[HSE06] cubic Ag₄TeO₄S (P2₁3), at 20 GPa: calculated smallest direct gap = 2.362 eV
[HSE06] hexagonal Bi₂Si₃O₉ (P6₃/m), -2.4% uniaxial strain parallel to [1-100]: calculated smallest direct gap = 4.988 eV
[DSH] triclinic C₆H₅ClN₂ (P-1): calculated smallest direct gap = 5.348 eV
[B3PW91] orthorhombic InGa₃P₂Sb₂ (Cmm2), -1.5% uniaxial strain parallel to [100]: calculated smallest direct gap = 0.756 eV
[PBEsol] PbCdSn2SeS3 (Cm): calculated smallest direct gap = 0.523 eV
[PBEsol] GeSi4 (I-4m2): calculated smallest direct gap = 0.399 eV
[HSE06] trigonal BaZnBiH (P3m1): calculated smallest direct gap = 1.145 eV
[r2SCAN0] ZnSiSbAs (I212121): calculated smallest direct gap = 1.858 eV
[HSE06] orthorhombic PbTaNO₂ (Imma): calculated smallest direct gap = 1.820 eV, harmonic mean of the directional hole effective masses = 0.368 m₀
[HSE06] trigonal Sr₃Ga₃Ge₂TaO₁₄ (P321), ε_biax = +2% in the (0001) plane: calculated smallest direct gap = 5.330 eV, strain energy per atom = 5.316 meV per atom, mean in-plane normal stress in the tension-positive convention = 3.039 GPa
[HSE06+D3(BJ)] tetragonal titanium disulfide (P4₂/nmc): calculated smallest direct gap = 2.655 eV
[PBEsol] monoclinic Al₅GaPAs₂Sb₃ (Cm): calculated smallest direct gap = 0.626 eV
[PBEsol] hexagonal Bi₂Ge₃O₉ (P6₃/m), ε_biax = +1.5% in the (0001) plane: calculated smallest direct gap = 2.975 eV
[HSE06] trigonal Pb₂SnS₂Te (P3m1): calculated smallest direct gap = 0.648 eV
[HSE06+D3] orthorhombic chlorine (Cmce), at 1.5 GPa: calculated smallest direct gap = 4.290 eV
[HSE06] orthorhombic lithium oxide (Pnma), ε_biax = -3% in the (100) plane: calculated smallest direct gap = 8.146 eV, harmonic mean of the directional hole effective masses = 1.395 m₀, strain energy per atom = 9.390 meV per atom, mean in-plane normal stress in the tension-positive convention = -6.878 GPa